[PBEsol ΔSCF on HSE06 geometries] Hf₀.₅Zr₀.₅O₂/SiO₂ (IL)/Si(001), Zr atom (bonded to 6 O at 2.03 to 2.28 Å and 1 H at 2.05 Å; bonded to the added H; 5.0 Å into the amorphous Hf0.5Zr0.5O2 from the SiO2/Hf0.5Zr0.5O2 interface nearest the channel's upper face) at interstitial H (charge -1; 4.7 Å into the amorphous Hf0.5Zr0.5O2 from the SiO2/Hf0.5Zr0.5O2 interface nearest the channel's lower face) in a stack (remark: atoms' shifts narrowly missed their lab check; one small model of the interface; a final state kept from drawing electrons into an empty level): core-level shift (CLS) of Zr 3d from its mean binding energy inside the pristine (defect-free) amorphous Hf₀.₅Zr₀.₅O₂ = -0.35 eV, initial-state (IS) core-level shift ΔEIS of Zr 3d, with the mean binding energy inside the defect-free amorphous Hf₀.₅Zr₀.₅O₂ taken as zero = -0.24 eV, core-hole relaxation contribution to the Zr 3d chemical shift vs. the defect-free a-Hf₀.₅Zr₀.₅O₂ interior average = -0.11 eV